Simulation summary

TlAgZrTeSeS (P21/m); r²SCAN+rVV10; ε″ (interband, 3 eV): 10; ε″ (interband, 5 eV): 11
Hf3RhZn2 (P4/mmm); r2SCAN meta-GGA; ε″ (interband, 3 eV): 11; ε″ (interband, 5 eV): 9.9